| Compound | Space group | Method | Average volume per atom [Å³ per atom] |
|---|---|---|---|
| CdZn2SSe2 | P3m1 | SevenNet-l3i5 (machine-learned potential) | 24.5 |